DFT results

PBEsol gives tetragonal InGa2PAs2 [I-4m2] a hole eff. mass (directional harmonic avg.) of 0.069 m_0, a shear modulus (VRH average) of 37.86 GPa, a VRH Young's modulus of 95.85 GPa, a single-crystal elastic constant C11 of 126.0 GPa and a single-crystal elastic constant C12 of 26.83 GPa.
PBEsol gives monoclinic Ba2SbNbO6 [C2/m] a minimum optical phonon frequency ω_min at the Γ point (imaginary modes negative) of -141.7 cm-1.